Computed values

a 5-layer stack of MoSe2 in AbA CaC BcB CaC AbA stacking, sites lettered from the bottom, anions in capitals
functional: rev-vdW-DF2 with spin-orbit coupling
remark: not checked against measurements
mean electrostatic potential at layer 2's atoms minus layer 1's (from the bottom): 63.1 mV
mean electrostatic potential at layer 3's atoms minus layer 2's (from the bottom): 52.7 mV
mean electrostatic potential at layer 4's atoms minus layer 3's (from the bottom): -52.7 mV
mean electrostatic potential at layer 5's atoms minus layer 4's (from the bottom): -63.1 mV

6-layer WS<sub>2</sub> with the layer registry AbA/BcB/AbA/CaC/AbA/BcB, site order: bottom to top, uppercase = anion
functional: HSE06 on r2SCAN+rVV10 geometries
remark: not checked against measurements
mean electrostatic potential at layer 2's atoms minus layer 1's (from the bottom): -40.9 mV
mean electrostatic potential at layer 3's atoms minus layer 2's (from the bottom): 49.1 mV
mean electrostatic potential at layer 4's atoms minus layer 3's (from the bottom): 49.2 mV
mean electrostatic potential at layer 5's atoms minus layer 4's (from the bottom): -49.3 mV
mean electrostatic potential at layer 6's atoms minus layer 5's (from the bottom): -54.3 mV